First-principles data

bare Ru(0001), tricarbonyl(trimethylenemethane)ruthenium adsorbed on a full inhibitor layer of 1-hexene (bound by BuCHCH2 → C6H11* + ½ H2; 4.4 per nm²), less one molecule per cell,, 1.57 nm² cell, gas at 10 Pa | transition-state theory on rev-vdW-DF2//r²SCAN+rVV10 (remark: not checked against measurements; it binds more strongly between the inhibitors; rates may be too high at low temperature; with estimated vibrations) | log10 of the equilibrium fractional coverage by the intact molecule, ignoring reactions (250 °C): -7.3
amorphous HfO2 surface with an OH density of 6.7 nm⁻², GaCl3 adsorbed on a full inhibitor layer of (dimethylamino)trimethylsilane (bound by SiMe3(NMe2) + H* → SiC3H9* + C2H7N; 2.5 per nm²), 1.19 nm² surface unit cell, gas-phase pressure of 10 Pa | transition-state theory on HSE06-D3(BJ)//r²SCAN+rVV10 (remark: not checked against measurements; one patch of a glass that a learned potential made; with estimated vibrations) | log10 of the equilibrium fractional coverage by the intact molecule, ignoring reactions (250 °C): 0.0
bare TiN(100) slab, MoO2Cl2 adsorbed on a full inhibitor layer of 1,3-diisopropylimidazol-2-ylidene (bound by IiPr → C9H15N2* + ½ H2; 1.7 per nm²), 1.78 nm² surface unit cell, gas-phase pressure of 10 Pa | transition-state theory on rev-vdW-DF2//r²SCAN+rVV10 (remark: not checked against measurements; its electronic state is in doubt; with estimated vibrations) | log10 of the equilibrium fractional coverage by the intact molecule, ignoring reactions (400 °C): 0.0
clean W(110) surface, MoCl5 adsorbed on a full inhibitor layer of HCOOH (bound by HCOOH → CHO2* + ½ H2; 7.4 per nm²), 1.48 nm² surface unit cell, gas-phase pressure of 10 Pa | transition-state theory on r²SCAN+rVV10 (remark: not checked against measurements; with estimated vibrations) | log10 of the equilibrium fractional coverage by the intact molecule, ignoring reactions (400 °C): -0.5
OH-terminated α-cristobalite SiO2(101) (single silanols, 4.9 OH/nm²), bis(cyclopentadienyl)ruthenium adsorbed, 1.63 nm² surface unit cell, gas-phase pressure of 10 Pa | transition-state theory on ωB97M-V//r²SCAN+rVV10 (remark: not checked against measurements) | log10 of the equilibrium fractional coverage by the intact molecule, ignoring reactions (250 °C): -5.2
clean Cu(111) surface, (1,3-cyclohexadiene)(methylcyclopentadienyl)iridium adsorbed on a full inhibitor layer of aniline (bound by aniline → C6H6N* + ½ H2; 5.4 per nm²), 1.48 nm² surface unit cell, gas-phase pressure of 10 Pa | transition-state theory on r²SCAN+rVV10 (remark: not checked against measurements; with estimated vibrations) | log10 of the equilibrium fractional coverage by the intact molecule, ignoring reactions (250 °C): -10.3